First-principles data

## a-HfO2 on a-InGaZnO4, In atom (bonded to 5 O at 2.19 to 2.35 Å and 1 Ga at 2.96 Å; 1.9 Å from the defect's centre; 4.7 Å into the amorphous InGaZnO4 from the interface) at an O vacancy (charge 0; 6.5 Å into the amorphous InGaZnO4 from the interface) in a stack
PBEsol ΔSCF on HSE06 geometries results
remark: atoms' shifts narrowly missed their lab check; one small model of the interface
ΔBE (In 3d, same atom, with defect minus without): 0.06 eV
initial-state term of ΔEB(In 3d) relative to the same atom in the defect-free model: 0.47 eV
final-state component of the In 3d CLS vs. the same atom in the defect-free cell: -0.41 eV

## low-density amorphous InGaZnO4 (4.75 g/cm³), In atom (with a share of the trapped electrons; neighbours O at 2.12, 2.17, 2.20 and 2.57 Å; nearest metal Ga at 2.95 Å; 1.68 Å from the defect) at an O vacancy (charge 0; the missing O was bonded to 1 In, 1 Ga and 1 Zn; nearest metals In at 1.7 Å, Ga at 1.7 Å, Zn at 2.4 Å, Ga at 3.0 Å and Zn at 3.7 Å)
r2SCAN ΔSCF results
remark: not checked against measurements; a learned potential made the glass
ΔBE(In 3d) relative to the In mean in the defect-free film: -0.08 eV

## amorphous In-Ga-Zn oxide (In:Ga:Zn = 2:1:3), In atom (with a share of the trapped electrons; neighbours O at 2.09, 2.14, 2.26 and 2.62 Å; nearest metal Ga at 2.63 Å; 2.09 Å from the defect) at an O vacancy holding one H (charge -1; as H on metal; the missing O was bonded to 2 In, 1 Ga and 1 Zn; nearest metals In at 2.1 Å, Zn at 2.1 Å, Ga at 2.1 Å, In at 2.2 Å and Zn at 3.3 Å)
HSE06 ΔSCF on r2SCAN geometries results
remark: not checked against measurements; a learned potential made the glass; metals trap two of the electrons, and in HSE06 such forms are almost never as stable as charge +1; includes a lasting rearrangement of the glass; without the cell's charged background, about 0.2 eV higher per unit of positive charge
ΔBE(In 3d) relative to the In mean in the defect-free film: 0.09 eV

## amorphous In-Ga-Zn oxide (In:Ga:Zn = 2:2:1), nearest metal to an H on metal at interstitial H (charge -1)
LAK ΔSCF on r2SCAN geometries results
remark: not checked against measurements; a learned potential made the glass; without the cell's charged background, about 0.2 eV higher per unit of positive charge; some sites aren't minima in HSE06; some sites include a lasting rearrangement of the glass; most sites probably have a lower form
avg. ΔBE(In 3d) (15 In sites, vs. mean In BE of the defect-free film): -0.19 eV
ΔEB(In 3d) relative to the In average in the defect-free film (minimum of 15 In sites): -0.66 eV
In 3d core-level binding energy shift relative to the In average in the defect-free film (maximum over 15 sites where the atom is In): 0.45 eV
ΔEB(In 3d) averaged over the 5 sites with a first coordination shell of 4 O and 1 H, measured from the mean In value in the film without defects: -0.28 eV
ΔEB(In 3d) averaged over the 8 sites with a first coordination shell of 5 O and 1 H, measured from the mean In value in the film without defects: -0.16 eV

## bixbyite In2O3, defect pair of an aluminum substitutional on indium and a hydrogen interstitial, charge +1, on the In site with 6 O at 2.18 Å, atom: In with 6 O at 2.10 to 2.62 Å, 3.4 Å from the defect
HSE06 ΔSCF on r2SCAN geometries results
remark: such values missed their lab check, which had only other elements
In 3d BE shift referenced to the same crystallographic site in the pristine host: 0.68 eV
In 3d core-level binding energy shift relative to the average over In sites in the perfect crystal: 0.69 eV

## In-Ga-O in the amorphous phase (In:Ga at. ratio 3:1), In atom (neighbours O at 2.05, 2.05, 2.08 and 2.08 Å; nearest metal In at 3.38 Å; 2.23 Å from the defect) at an O vacancy (charge +2; the missing O was bonded to 3 In and 1 Ga; nearest metals In at 2.2 Å, Ga at 2.3 Å, In at 2.3 Å, In at 2.8 Å and Ga at 3.1 Å)
r2SCAN ΔSCF results
remark: not checked against measurements; a learned potential made the glass; without the cell's charged background, about 0.2 eV higher per unit of positive charge
ΔBE(In 3d) relative to the In mean in the defect-free film: 0.45 eV

## amorphous oxide with a metal composition of In:Ga:Zn = 2:1:1, In atom (with a share of the trapped electrons; neighbours O at 2.08, 2.23, 2.24 and 2.28 Å; nearest metal In at 2.78 Å; 2.01 Å from the defect) at an O vacancy holding one H (charge -1; as H on metal; the missing O was bonded to 3 In and 1 Zn; nearest metals In at 2.0 Å, In at 2.1 Å, Zn at 2.3 Å, In at 2.5 Å and Zn at 3.3 Å)
r2SCAN ΔSCF results
remark: not checked against measurements; a learned potential made the glass; it may ionize in a larger cell; metals trap two of the electrons, and in HSE06 such forms are almost never as stable as charge +1; includes a lasting rearrangement of the glass; without the cell's charged background, about 0.2 eV higher per unit of positive charge
ΔBE(In 3d) relative to the In mean in the defect-free film: -0.36 eV

## amorphous oxide with a metal composition of In:Ga:Zn = 5:1:6, In atom (with a share of the trapped electrons; neighbours O at 2.14, 2.27, 2.34 and 2.42 Å; nearest metal Zn at 2.84 Å; 1.57 Å from the defect) at an O vacancy holding one H (charge -1; as H on metal; the missing O was bonded to 2 In and 2 Zn; nearest metals In at 1.6 Å, In at 1.9 Å, In at 2.5 Å, Zn at 2.5 Å and Zn at 2.8 Å)
LAK ΔSCF on r2SCAN geometries results
remark: not checked against measurements; a learned potential made the glass; it may ionize in a larger cell; metals trap two of the electrons, and in HSE06 such forms are almost never as stable as charge +1; includes a lasting rearrangement of the glass; without the cell's charged background, about 0.2 eV higher per unit of positive charge
ΔBE(In 3d) relative to the In mean in the defect-free film: -0.02 eV

## a-Al2O3 on a-In3GaZn2O8, In atom (bonded to 4 O at 2.04 to 2.12 Å; 3.6 Å from the defect's centre; 4.9 Å into the amorphous In3GaZn2O8 from the interface) at an O vacancy with added 2 H (charge +3; spin moment 1 μB; 1.9 Å into the amorphous In3GaZn2O8 from the interface) in a stack
HSE06 ΔSCF results
remark: atoms' shifts narrowly missed their lab check; one small model of the interface; the mean of any spin-split line; includes a wider rearrangement of the stack; the passivant doesn't stay bonded at the defect
In 3d core-electron binding energy shift (ΔCEBE), zeroed at the interior average of the amorphous In3GaZn2O8 film without the defect: 1.24 eV

## amorphous oxide with a metal composition of In:Ga:Zn = 5:1:3, In atom (neighbours O at 2.02, 2.07, 2.08, 2.15 and 2.25 Å; nearest metal In at 3.12 Å), defect-free, melt-quenched sample 2
r2SCAN ΔSCF results
remark: not checked against measurements; a learned potential made the glass
ΔBE(In 3d) relative to the In mean in the defect-free film: -0.21 eV

## amorphous oxide with a metal composition of In:Ga:Zn = 10:1:1, In atom (with a share of the trapped electrons; neighbours O at 2.12, 2.16, 2.18, 2.25 and 2.48 Å; nearest metal In at 2.74 Å; 5.03 Å from the defect) at interstitial H (charge -1; as a hydroxyl; nearest metals In at 2.6 Å, Zn at 2.6 Å, In at 2.7 Å, In at 2.8 Å and Zn at 2.9 Å)
r2SCAN ΔSCF results
remark: not checked against measurements; a learned potential made the glass; it may ionize in a larger cell; metals trap two of the electrons, and in HSE06 such forms are almost never as stable as charge +1; without the cell's charged background, about 0.2 eV higher per unit of positive charge
ΔBE(In 3d) relative to the In mean in the defect-free film: -0.64 eV

## a-HfO2 on a-In3GaZn2O8, In atom (bonded to 7 O at 2.08 to 2.48 Å; 4.8 Å into the amorphous In3GaZn2O8 from the interface) in a stack
PBEsol ΔSCF on HSE06 geometries results
remark: atoms' shifts narrowly missed their lab check; one small model of the interface
EB − ⟨EB⟩ for In 3d (average taken inside the amorphous In3GaZn2O8): -0.35 eV
In 3d binding-energy shift in the initial-state approximation, referenced to the mean line inside the amorphous In3GaZn2O8 layer: -0.35 eV
In 3d final-state shift vs. the mean BE inside the a-In3GaZn2O8 layer: 0.00 eV

## amorphous oxide with a metal composition of In:Ga:Zn = 3:1:1, In atom (neighbours O at 2.06, 2.08, 2.14, 2.18 and 2.28 Å; nearest metal In at 3.22 Å; 2.65 Å from the defect) at interstitial H (charge +1; as a hydroxyl; nearest metals Ga at 2.5 Å, Zn at 2.6 Å, In at 2.7 Å, In at 2.9 Å and In at 3.1 Å)
LAK ΔSCF on r2SCAN geometries results
remark: not checked against measurements; a learned potential made the glass; without the cell's charged background, about 0.2 eV higher per unit of positive charge
ΔBE(In 3d) relative to the In mean in the defect-free film: 0.43 eV

## amorphous In-Ga-Zn oxide (In:Ga:Zn = 4:2:3), In atom (with a share of the trapped electrons; neighbours O at 2.10, 2.18, 2.21 and 2.37 Å; nearest metal Ga at 3.13 Å; 1.67 Å from the defect) at an O vacancy (charge 0; the missing O was bonded to 2 In, 1 Ga and 1 Zn; nearest metals In at 1.7 Å, Zn at 1.9 Å, In at 2.5 Å, Ga at 2.6 Å and Zn at 3.5 Å)
r2SCAN ΔSCF results
remark: not checked against measurements; a learned potential made the glass; it may ionize in a larger cell
ΔBE(In 3d) relative to the In mean in the defect-free film: -0.87 eV

## amorphous oxide with a metal composition of In:Ga:Zn = 3:1:2, In atom (neighbours O at 2.04, 2.05, 2.10, 2.21 and 2.30 Å; nearest metal In at 3.06 Å; 2.0 Å from the defect) at an O vacancy (charge +2; the missing O was bonded to 4 In; nearest metals In at 2.0 Å, In at 2.3 Å, In at 2.4 Å, In at 2.4 Å and Ga at 3.3 Å)
r2SCAN ΔSCF results
remark: not checked against measurements; a learned potential made the glass; includes a lasting rearrangement of the glass; without the cell's charged background, about 0.2 eV higher per unit of positive charge
ΔBE(In 3d) relative to the In mean in the defect-free film: 0.35 eV